| formula | system | functional | remark | O-Hf bond distance [angstrom] | d(O–Si_ads) [angstrom] | H···A distance as acceptor A in O–H···A [angstrom] |
|---|---|---|---|---|---|---|
| a-HfO<sub>2</sub> with OH coverage of 6.7 nm⁻² | surface O atom (bonded to Hf, and to Si of the adsorbate; accepting an H bond from O; level with the adsorbate-free surface's top heavy atom) beside the adsorbed product of the step O-H* + SiMe3(NMe2) → O-SiMe3* + HNMe2, coverage 0.84 per nm² | r2SCAN+rVV10 | one small patch, and a learned potential made the glass; the product may have lower forms | 2.02 | 1.63 | 2.29 |